Calculated properties

With PBEsol, we obtain for InGa2Sb3 (C2221) (remark: without LO-TO splitting) a highest zone-center phonon of 169 cm-1. Calculations on CoAuAgSn2 (P3m1) with PBEsol (remark: without LO-TO splitting) yield a highest zone-center phonon of 203 cm-1. Calculations on Fe13Si2 (C2/m) with r2SCAN (remark: doubtful; without LO-TO splitting) yield a highest zone-center phonon of 352 cm-1. Calculations on Mo1 Ta1 W4 (P2$_1$/m, no. 11) with PBEsol (remark: without LO-TO splitting) yield a highest zone-center phonon of 253 cm-1.